{"compound": "amorphous Si3N4 with 4.3 NH2 and 4.3 NH per nm²", "system": "band of the Si-N stretch of NH2 bonded to Si (mixed with the motion of the slab's own bonds; the higher in wavenumber of 2 such; 4 modes per cell) at the reacting site before the step N-H* + SiMe3(NMe2) → N-SiMe3* + HNMe2, 1.2 nm² cell", "method": "rev-vdW-DF2", "remark": "such values missed their lab check in r2SCAN+rVV10; one small patch, and a learned potential made the glass", "intensity-weighted average harmonic wavenumber [cm^-1]": 845}
{"compound": "α-cristobalite SiO2(101) with 4.9 single silanols per nm²", "system": "band of the umbrella of CH3 bonded to N (one mode per cell) at the reacting site after the step O-HfCl3* + MeNH2 → O-HfCl2(NHMe)* + HCl (earlier: HfCl4 binds at O-H and loses Cl as HCl), 1.6 nm² cell", "method": "GGA-PBEsol", "remark": "not checked against measurements; another conformer than in r2SCAN+rVV10; the product may have lower forms; rough, from few k-points", "I_IR per cell (in-plane, x + y) [km/mol]": 2.5}
{"compound": "bare RuAl(110)", "system": "ordered monolayer of the carboxylic acid C12H24O2 (R-COOH → RCOO* + ½ H2, R = undecyl), 3.99 molecules per nm², 1 per cell", "method": "optB88-vdW on rev-vdW-DF2 geometries", "remark": "not checked against measurements; r2SCAN+rVV10's magnetism here may be an artefact; noisy by about 0.05 eV", "work function of the bare surface [eV]": 4.91}
{"compound": "reactant complex of the gas-phase oxidative addition MoHCp(CO)2 + SiH2Cl2 → MoH2(SiHCl2)Cp(CO)2", "system": "singlet spin state", "method": "ωB97M-V//ωB97X-D3(BJ)", "remark": "not checked against measurements", "H − H(separated reactants) at 298 K [kJ/mol]": -75.7}
{"compound": "cleavage of the Sc–O bond by aqueous F⁻ in the Sc(OH)₂(H₂O)-OSc(OH)₂(H₂O) cluster model of Sc₂O₃", "system": "1 M etchant, 3 more waters treated explicitly, bond from the metal to the incoming group forms first", "method": "ωB97M-V/SMD//B3LYP-D4", "remark": "this method missed its lab check; the metal has fewer neighbors than in many solids, so may react far more easily than its film; the metal may hold too few waters; ωB97M-V's barriers on metals are below measured ones; forms with a further bridge, which can be much lower, were left out", "overall free-energy barrier ΔG‡ (25 °C, largest climb from the reactants or any earlier minimum) [kJ/mol]": 31.2, "log10 of the Eyring rate constant per bond (s⁻¹) at 25 °C and 1 M etchant": 7.3}
{"compound": "decomposition (CH₃)₂NNH₂* → N(CH₃)₂* + NH₂* at 1.9 (EtCp) nm⁻² precoverage on Rh(111)", "system": "A = 1.57 nm²", "method": "r2SCAN+rVV10//rev-vdW-DF2", "remark": "the same calculation in rev-vdW-DF2 missed its lab check on clean surfaces' barriers; the slab's lower magnetic state isn't used", "transition-state energy relative to the adsorbed reactant [eV]": 0.40}
{"compound": "pseudomorphic Al0.25Ga0.75N on GaN(0001)", "system": "Ga atom (bonded to 3 N at 1.88 Å; 2.0 Å from the defect's centre; 6.0 Å into the GaN from the interface at the N face (000-1) of GaN) at interstitial H (charge +1; 5.0 Å into the GaN from the interface at the Ga face (0001) of GaN) in a stack", "method": "HSE06 ΔSCF", "remark": "atoms' shifts narrowly missed their lab check; one small model of the interface; the alloy is an ordered stand-in", "XPS binding-energy shift of Ga 2p from the same atom's defect-free value [eV]": 1.15}
{"compound": "amorphous In-Ga-Zn oxide (In:Ga:Zn = 1:4:1)", "system": "Ga atom (bonded to 4 O at 1.82 to 1.88 Å) (the 3rd highest in coupling of 3 such), defect-free, quenched sample 4", "method": "r2SCAN with semicore states", "remark": "such values missed their lab check; a learned potential made the glass", "⁷¹Ga QCC (C_Q) [MHz]": 16.0}
{"compound": "Ge dangling-bond centre with two Ge and one Si neighbours near the interface of SiO₂ and relaxed Si₀.₂₅Ge₀.₇₅(001)", "system": "0.5 Å into the Si0.25Ge0.75 from interface 2, total charge 0, reaction: Ge-H → bare Ge + H on a nearby anion", "method": "RPBE", "remark": "one path at one site in one model; the same calculation in HSE06 missed its lab check", "barrier for the forward reaction [eV]": 2.25, "reverse activation energy [eV]": 0.47, "energy change of the reaction (products minus reactants) [eV]": 1.78}
{"compound": "thermal ALD of Ru on Ru(0001) from RuH2(PF3)4, then H2O", "system": "doses: 10 Pa for 2 s then 100 Pa for 10 s, with 5 s purges", "method": "a mean-field microkinetic model on r2SCAN+rVV10//rev-vdW-DF2 (worse than guessing on published processes)", "remark": "this model missed its lab check; unlimited, CVD-like growth from an endless supply of gas, with solid RuO2 favoured", "net number of Ru atoms deposited per unit area per cycle at 200 °C [atoms/nm²]": 0.42}
{"compound": "Ga-Zn-O in the amorphous phase (Ga:Zn at. ratio 5:1)", "system": "O atom (bonded to 2 Ga and 1 Zn; 2.87 Å from the defect) at an O vacancy (charge 0; the missing O was bonded to 2 Ga and 1 Zn; nearest metals Ga at 1.3 Å, Zn at 1.8 Å, Ga at 2.4 Å, Ga at 2.9 Å and Zn at 3.5 Å)", "method": "LAK on r2SCAN geometries", "remark": "such values missed their lab check; a learned potential made the glass", "¹⁷O quadrupole coupling C_Q (eQV_zz/h) [MHz]": 5.54}
{"compound": "Hf adatom on a free-standing 1H-MoSe₂ monolayer with two neighbouring V_Se2 column vacancies, top and bottom Se missing in each", "method": "HSE06+rVV10 on r2SCAN+rVV10 geometries", "remark": "the same calculation in r2SCAN+rVV10 missed its lab check", "transition-state energy for penetration relative to the free atom [eV]": -5.82, "transition-state energy for passing through the sheet, relative to an adatom on the pristine sheet [eV]": -3.61}